DFT results

Ti2Ni4ZnAl (P-3m1), -2.4% uniaxial strain along [1-100] | PET-OMat-S (machine-learned potential) | volume per atom: 13.2 Å³ per atom
Sn2GeSe3 (C2/c) | r²SCAN | volume per atom: 25.7 Å³ per atom